When monoclinic V2PdZnO6 (C2/m, #12) is calculated with r2SCAN+U, the theoretical energy gap is 0.69 eV.

When the (111) surface plane of orthorhombic IrRh4Zr (Cmmm, #65) is calculated with r²SCAN, the work function Φ is 4.36 eV.

We ran r2SCAN+U on monoclinic Mo2LiO4 (Cc, #9) and found that its heat of formation is -2.02 eV/atom.

We ran r²SCAN on monoclinic Ti8Si (Cm, #8) (remark: the magnetic order is undecided) and found that its maximum local magnetic moment is 0.74 Bohr magnetons, its μ0M is 0.00 T, its absolute value of the spin polarization at EF is 4 % and its energy of the lowest non-ferromagnetic order relative to the ferromagnetic state is -1 meV per magnetic atom.

When cubic Co3Mn3Si2 (Pn-3m, #224) is calculated with r²SCAN, the bulk modulus B is 197 GPa.

When monoclinic SnBi2S5 (C2/m, #12) is calculated with r2SCAN+rVV10, the mean atomic volume is 24.2 A^3/atom.

When cubic ZnIr4Zr3 (Im-3m, #229) is calculated with r²SCAN, the heat of formation is -0.74 eV/atom.

We ran r²SCAN on rhombohedral Mn4Ca3NaTe8 (R-3m, #166) and found that its maximum local magnetic moment is 4.52 Bohr magnetons, its μ0M is 0.49 T, its absolute value of the spin polarization at EF is 100 % and its energy of the lowest non-ferromagnetic order relative to the ferromagnetic state is 4 meV per magnetic atom.